DFT results

| Crystal | Symmetry | Method | Atomic volume [Å^3/atom] |
|---|---|---|---|
| Rb2AgAsSe4 | Fddd, no. 70 | r2SCAN+rVV10 | 31 |
| Sc3ON | Fddd, no. 70 | DFT-r2SCAN | 14 |
| Ti2VO6 | P42/m, no. 84 | r2SCANh | 10 |
| NiPdO2 | I4122, no. 98 | r2SCAN+U | 12 |